Mg6SeSTe4 in C2/m by PET-MAD-S 1.6 (machine-learned potential) → E_form -1.15 eV/atom